Compound	Symmetry	System	Functional	Remark	Result
rhodium silicide (RhSi)	Pnma, orthorhombic	Pt dissolved, chemical potentials bounded by the elemental phases or spontaneous vacancy formation, competing compounds not considered	optB86b-vdW on r²SCAN geometries	not checked against measurements	activation energy for interstitial diffusion at equilibrium under Rh-rich conditions, referenced to the most stable site 3.33 eV; activation energy for interstitial diffusion at equilibrium under Si-rich conditions, referenced to the most stable site 4.90 eV
dimolybdenum carbide (Mo2C)	Pbcn, orthorhombic	Mg dissolved, chemical potentials bounded by the elemental phases or spontaneous vacancy formation, competing compounds not considered	r2SCAN	not checked against measurements	activation energy for interstitial diffusion at equilibrium under Mo-rich conditions, referenced to the most stable site 5.91 eV; activation energy for interstitial diffusion at equilibrium under C-rich conditions, referenced to the most stable site 6.16 eV
dinickel silicide (Ni2Si)	Pnma, orthorhombic	Rh dissolved, chemical potentials bounded by the elemental phases or spontaneous vacancy formation, competing compounds not considered	optB86b-vdW on r²SCAN geometries	not checked against measurements	activation energy for interstitial diffusion at equilibrium under Ni-rich conditions, referenced to the most stable site 4.39 eV; activation energy for interstitial diffusion at equilibrium under Si-rich conditions, referenced to the most stable site 5.20 eV
nickel disilicide (NiSi2)	Fm-3m, cubic	Fe dissolved, chemical potentials bounded by the elemental phases or spontaneous vacancy formation, competing compounds not considered	optB86b-vdW on r²SCAN geometries	not checked against measurements	activation energy for interstitial diffusion at equilibrium under Ni-rich conditions, referenced to the most stable site 4.22 eV; activation energy for interstitial diffusion at equilibrium under Si-rich conditions, referenced to the most stable site 5.20 eV
niobium monocarbide (NbC)	Fm-3m, cubic	Ag dissolved, chemical potentials bounded by the elemental phases or spontaneous vacancy formation, competing compounds not considered	optB86b-vdW on r²SCAN geometries	not checked against measurements; this route is in doubt	activation energy for interstitial diffusion at equilibrium under Nb-rich conditions, referenced to the most stable site 7.48 eV; activation energy for interstitial diffusion at equilibrium under C-rich conditions, referenced to the most stable site 7.46 eV
TiSi	Pnma	dissolved Mn, rich limits set by the pure elements or spontaneous vacancies, ignoring other compounds	PBEsol on r²SCAN geometries	not checked against measurements	activation energy for interstitial diffusion at equilibrium under Ti-rich conditions, referenced to the most stable site 3.56 eV; activation energy for interstitial diffusion at equilibrium under Si-rich conditions, referenced to the most stable site 3.81 eV
zirconium disilicide (ZrSi2)	Cmcm, orthorhombic	Pd dissolved, chemical potentials bounded by the elemental phases or spontaneous vacancy formation, competing compounds not considered	RPBE on r²SCAN geometries	not checked against measurements	activation energy for interstitial diffusion at equilibrium under Zr-rich conditions, referenced to the most stable site 3.66 eV; activation energy for interstitial diffusion at equilibrium under Si-rich conditions, referenced to the most stable site 2.83 eV
palladium silicide (Pd2Si)	P-62m, hexagonal	Al dissolved, chemical potentials bounded by the elemental phases or spontaneous vacancy formation, competing compounds not considered	r2SCAN	not checked against measurements; this route is in doubt	activation energy for interstitial diffusion at equilibrium under Pd-rich conditions, referenced to the most stable site 5.19 eV; activation energy for interstitial diffusion at equilibrium under Si-rich conditions, referenced to the most stable site 3.35 eV
molybdenum disilicide (MoSi2)	I4/mmm, tetragonal	Sb dissolved, chemical potentials bounded by the elemental phases or spontaneous vacancy formation, competing compounds not considered	PBEsol on r²SCAN geometries	not checked against measurements; may not be converged with the cell's size; this route is in doubt	activation energy for interstitial diffusion at equilibrium under Mo-rich conditions, referenced to the most stable site 8.94 eV; activation energy for interstitial diffusion at equilibrium under Si-rich conditions, referenced to the most stable site 8.04 eV